Calculations on BaNiBiO6 (P312) with MACE-MPA-0 (machine-learned potential) yield a C44 of 29.80 GPa, a ν_VRH of 0.331, a polycrystalline longitudinal elastic wave velocity vl of 4.532 km s⁻¹, an aggregate shear-wave velocity VS of 2.279 km s⁻¹ and a Debye temperature (elastic) of 304.6 K.

Calculations on NaAcTe2 (P6_3/mmc) with PET-MAD-S 1.6 (machine-learned potential) yield a C44 of 3.85 GPa, a ν_VRH of 0.337, a polycrystalline longitudinal elastic wave velocity vl of 2.598 km s⁻¹, an aggregate shear-wave velocity VS of 1.290 km s⁻¹ and a Debye temperature (elastic) of 129.0 K.

Calculations on BaPd3Ga2 (P6/mmm) with MACE-MPA-0 (machine-learned potential) yield a C44 of 38.04 GPa, a ν_VRH of 0.299, a polycrystalline longitudinal elastic wave velocity vl of 3.820 km s⁻¹, an aggregate shear-wave velocity VS of 2.045 km s⁻¹ and a Debye temperature (elastic) of 251.0 K.

Calculations on Mg3GeTe4 (I-42m) with SevenNet-0 (machine-learned potential) yield a C44 of 8.70 GPa and a ν_VRH of 0.401.

Calculations on Ru2Pt3 (R-3m) with PET-OMat-S (machine-learned potential) yield a C44 of 61.47 GPa, a ν_VRH of 0.336, a polycrystalline longitudinal elastic wave velocity vl of 4.651 km s⁻¹, an aggregate shear-wave velocity VS of 2.311 km s⁻¹ and a Debye temperature (elastic) of 313.9 K.

Calculations on HfSi (Fm-3m) with r2SCAN yield a C44 of 27.63 GPa, a ν_VRH of 0.317, a polycrystalline longitudinal elastic wave velocity vl of 4.641 km s⁻¹, an aggregate shear-wave velocity VS of 2.404 km s⁻¹ and a Debye temperature (elastic) of 300.0 K.

Calculations on YScInN3 (P3m1) with PET-OMAD-S (machine-learned potential) yield a C44 of 80.40 GPa, a ν_VRH of 0.266, a polycrystalline longitudinal elastic wave velocity vl of 6.947 km s⁻¹, an aggregate shear-wave velocity VS of 3.924 km s⁻¹ and a Debye temperature (elastic) of 558.0 K.

With SevenNet-l3i5+D3(BJ) (machine-learned potential), we obtain for Al4CO4 (I-4) a C44 of 85.81 GPa, a ν_VRH of 0.303, a polycrystalline longitudinal elastic wave velocity vl of 8.321 km s⁻¹, an aggregate shear-wave velocity VS of 4.423 km s⁻¹ and a Debye temperature (elastic) of 646.0 K.

With MACE-MPA-0 (machine-learned potential), we obtain for NbNi4 (I4/m) a C44 of 117.7 GPa, a ν_VRH of 0.322, a polycrystalline longitudinal elastic wave velocity vl of 5.994 km s⁻¹, an aggregate shear-wave velocity VS of 3.074 km s⁻¹ and a Debye temperature (elastic) of 445.2 K.

Calculations on GaInS2 (R3m) with PET-OMAD-S (machine-learned potential) yield a C44 of 21.60 GPa, a ν_VRH of 0.289, a polycrystalline longitudinal elastic wave velocity vl of 4.078 km s⁻¹, an aggregate shear-wave velocity VS of 2.221 km s⁻¹ and a Debye temperature (elastic) of 266.8 K.

Calculations on La2ZrN3 (P-3m1) with PET-OMAD-S (machine-learned potential) yield a C44 of 82.21 GPa, a ν_VRH of 0.285, a polycrystalline longitudinal elastic wave velocity vl of 5.842 km s⁻¹, an aggregate shear-wave velocity VS of 3.203 km s⁻¹ and a Debye temperature (elastic) of 425.5 K.

Calculations on Zn2SnSe4 (I-42m) with PET-OMat-S (machine-learned potential) yield a C44 of 25.54 GPa, a ν_VRH of 0.246, a polycrystalline longitudinal elastic wave velocity vl of 3.275 km s⁻¹, an aggregate shear-wave velocity VS of 1.901 km s⁻¹ and a Debye temperature (elastic) of 209.8 K.

With MACE-MPA-0 (machine-learned potential), we obtain for NiAuAg2 (R3m) a C44 of 27.37 GPa, a ν_VRH of 0.363, a polycrystalline longitudinal elastic wave velocity vl of 3.499 km s⁻¹, an aggregate shear-wave velocity VS of 1.623 km s⁻¹ and a Debye temperature (elastic) of 214.4 K.

Calculations on Sc3InGaN5 (R3m) with PET-OMAD-S (machine-learned potential) yield a C44 of 79.61 GPa, a ν_VRH of 0.286, a polycrystalline longitudinal elastic wave velocity vl of 7.477 km s⁻¹, an aggregate shear-wave velocity VS of 4.094 km s⁻¹ and a Debye temperature (elastic) of 609.7 K.

With PET-OMat-S (machine-learned potential), we obtain for Sr3V2O6 (I4/mmm) a C44 of 41.92 GPa, a ν_VRH of 0.354, a polycrystalline longitudinal elastic wave velocity vl of 5.618 km s⁻¹, an aggregate shear-wave velocity VS of 2.671 km s⁻¹ and a Debye temperature (elastic) of 366.3 K.

Calculations on ScTiSnN (P63mc) with MACE-MPA-0 (machine-learned potential) yield a C44 of 73.16 GPa, a ν_VRH of 0.224, a polycrystalline longitudinal elastic wave velocity vl of 5.851 km s⁻¹, an aggregate shear-wave velocity VS of 3.491 km s⁻¹ and a Debye temperature (elastic) of 459.8 K.